DFT results

Within r2SCAN ΔSCF on r2SCAN+rVV10 geometries, an N atom (bonded to 2 C and Zr; one of 2 alike) of intact adsorbed ZrCp(NMe2)3 on Si3N4 (amorphous, 4.3 NH2 + 4.3 NH per nm²) (surface concentration Γ = 0.86 nm⁻²) (remark: not checked against measurements; one small patch, and a learned potential made the glass; the surface is metastable, as it has a lower form; partly dissociated, with a bond stretched by over 18%; a bond of the surface opens) is found to have a N 1s core-level binding-energy shift relative to N bonded to 2 C and Zr in gaseous ZrCp(NMe2)3, averaged over 3 such atoms of -0.46 eV, an initial-state part of the N 1s shift (relative to N bonded to 2 C and Zr in gaseous ZrCp(NMe2)3, a mean over 3 such atoms) of 0.47 eV and a final-state (screening) part of the N 1s shift (relative to N bonded to 2 C and Zr in gaseous ZrCp(NMe2)3, a mean over 3 such atoms) of -0.93 eV.
Within r2SCAN ΔSCF on r2SCAN+rVV10 geometries, an N atom (in C5H16NSi, which has no bond to the surface; bonded to H, 2 C and Si; donating an H bond to O) of reacted SiMe3(NMe2) (turned into C5H16NSi (with H from the slab, with no bond to the surface)) on GaN(0001) with three OH and one H2O per four outermost Ga atoms, one on each (surface concentration Γ = 0.95 nm⁻²) (remark: not checked against measurements; the slab has an unscreened polarization field; the surface is metastable, as it has a lower form; other products may be lower) is found to have an E_B(N 1s) − E_B(N 1s of N bonded to 2 C and one Si in SiMe3(NMe2) gas) of 2.49 eV, an initial-state N 1s CLS (ref.: N bonded to 2 C and Si in gas-phase DMATMS) of 3.53 eV and a N 1s final-state shift relative to N bonded to 2 C and Si in gas-phase DMATMS of -1.04 eV.